| Formula | Symmetry | Case | Method | Remark | Result |
|---|---|---|---|---|---|
| Mg2GeO4 | Fddd, No. 70 | (001) surface, film thickness 13.5 Å | r²SCAN | - | ionization potential (IP) 7.03 eV |
| ordered Hf0.5Zr0.5Se0.5Te1.5 | Cm, No. 8 | two-dimensional (2D) nanosheet, 2 layers thick | SCAN+rVV10 | - | work function φ 4.94 eV |
| Ti4MoCo3 | P4/mmm | - | HSE06 | - | computed band gap 0.00 eV |
| NiAs-type AlP | - | Te on the P site (Te_P), sublattice concentration 1/18 | r²SCAN | - | unit cell dimension a 3.614 angstrom; c-axis length 5.783 angstrom; average bond length at the dopant site (6 nearest neighbors) 2.754 angstrom; relative change in mean atomic volume 2.639 % |
| CdPbO3 | R-3 | N substituting for O, 1 in 18 | HSE06 | - | computed maximum gap around the Fermi energy 0.790 eV; computed E_LUMO − E_HOMO 0.790 eV; total spin moment per cell 1 μ_B; largest local spin magnetic moment μ_spin 0.807 μ_B |
| GaAl5As5Sb | Pm, No. 6 | neutral As vacancy defect (Vac_As) (site 4 of 5), 48 atoms per supercell | GW (G0W0 from r²SCAN) | - | computed maximum gap around the Fermi energy 0.396 eV; computed E_LUMO − E_HOMO 0.396 eV |
| rock-salt SnTe | Fm-3m | Hf substituting for Sn, 1 in 16 | HSE06 | doubtful: it includes the strain energy of another functional's geometry | substitution energy E_sub 0.42 eV |
| TaNbC | P3m1 | (11-20) surface, 6.2 Å film | PBEsol | - | surface formation energy 3.64 J m⁻² |
| Cr4ZnC2P | P-6m2, No. 187 | (11-20) surface, film thickness 5.7 Å | r²SCAN | doubtful: it includes the strain energy of another functional's geometry | surface formation energy 1.79 J m⁻² |
| HfTiVSe6 | - | neutral Se vacancy (next to 1 Hf and 2 Ti) in a sheet, 27-atom cell, from the pure elements | HSE06 | doubtful: it includes the strain energy of another functional's geometry | formation energy 0.75 eV |
| Sc4Cu4PO7 | Cm | close pair | HSE06 | doubtful: the moment doesn't fit the electron count, so bands are partly filled on this k-mesh | computed maximum gap around the Fermi energy 1.523 eV; computed E_LUMO − E_HOMO 0.000 eV; total spin moment per cell 0.519 μ_B; largest local spin magnetic moment μ_spin 0.236 μ_B |
| In4Sn3O12 | P1, No. 1 | - | MVS | - | strong-absorption onset (α = 10 μm⁻¹) 3.957 eV; R at 589 nm 11.93 %; n(589 nm) 2.055; extinction coefficient k at 589 nm 0.001; n(193 nm) 2.073; extinction coefficient k at 193 nm 0.480 |
| HfPt3Se8 | P-3m1, No. 164 | neutral Pt vacancy defect (Vac_Pt) (site 2 of 2), 36 atoms per supercell | r²SCAN+D3(BJ) | - | electronic DOS in a window of about ±0.4 eV centered on the Fermi energy 0.298 states/eV per atom |
| Fe5O8 | C2/m, No. 12 | (110) surface, film thickness 4.8 Å | PBEsol | doubtful | surface formation energy 1.10 J m⁻² |
| SrCoGe2 | R-3m, No. 166 | (11-20) surface, film thickness 4.0 Å | PBEsol | doubtful: the average over energy may be far from the value at the Fermi level itself, and can even change the other way | electronic DOS in a window of about ±0.2 eV centered on the Fermi energy 0.919 states/eV per atom |
| Ti2Te3 | C2/m, No. 12 | (100) surface, film thickness 6.0 Å | HSE06 | - | ionization potential (IP) 4.70 eV |
| Y2IrNi | Amm2 | - | PBEsol | - | electronic DOS in a window of about ±0.2 eV centered on the Fermi energy 0.669 states/eV per atom; average Fermi velocity 3.771 10⁵ m/s; Hill shear modulus 34.01 GPa; E_Hill 91.67 GPa; Poisson's ratio (Voigt–Reuss–Hill average) 0.348; longitudinal wave speed c_L in a polycrystal 4.067 km/s |
| W6Ag | R-3, No. 148 | - | r²SCAN | - | formation energy from the elements 0.30 eV atom⁻¹ |
| TaAsO5 | P4/n, No. 85 | (100) surface, film thickness 13.3 Å | r²SCAN | - | surface formation energy 1.24 J m⁻² |
| NbSiBi | P4/nmm, No. 129 | - | HSE06 | - | computed band gap 0.00 eV |
| SrB2PtO6 | R-3 | Ga substituting for B, 1 in 8 | optB86b-vdW | - | computed maximum gap around the Fermi energy 2.034 eV; computed E_LUMO − E_HOMO 2.034 eV |
| Ta3Nb2W5 | P2/m | (110) surface, 7.1 Å film | r²SCAN | - | average nearest-neighbor distance ⟨d_NN⟩ 2.652 angstrom; slab thickness d between the centres of the outermost atoms 6.414 angstrom; minimum nearest-neighbour distance 2.481 angstrom |
| B4As3P | P6_3mc, No. 186 | - | MS1 | - | average electron effective mass 0.31 m_0 |
| ordered MoSi1.5Ge0.5 | Amm2, No. 38 | (010) surface, film thickness 6.8 Å | r²SCAN | - | work function φ 4.22 eV |